Simulation summary

CaIr2NbTa in No. 119 by r²SCAN -> free-carrier plasma frequency 3.65 eV, r.m.s. Fermi speed 4.34 ×10⁵ m/s, ρ·λ 17.3 ×10⁻¹⁶ Ω m², minimum unscreened plasma frequency 3.60 eV, maximum plasma frequency 3.74 eV, ρ × λ (best axis) 14.3 ×10⁻¹⁶ Ω m²
AuKSe3Zr in No. 11 by r²SCAN+rVV10 -> V_zz(K) -0.81 ×10²¹ V/m², asymmetry parameter of the electric field gradient at K 0.25, modulus of the potassium nuclear quadrupole coupling e²Qq/h 1.18 MHz, K NQR frequency ν_NQR (highest line) 0.596 MHz, V_zz(Zr) -4.76 ×10²¹ V/m², asymmetry parameter of the electric field gradient at Zr 0.49
LaYIn in P63/mmc by r²SCAN -> free-carrier plasma frequency 2.97 eV, r.m.s. Fermi speed 3.28 ×10⁵ m/s, ρ·λ 19.6 ×10⁻¹⁶ Ω m², minimum unscreened plasma frequency 2.70 eV, maximum plasma frequency 3.46 eV, ρ × λ (best axis) 14.3 ×10⁻¹⁶ Ω m²
Au7Cu5 in No. 12 by r²SCAN -> density of states at the Fermi level with spin-orbit coupling 0.27 per eV per atom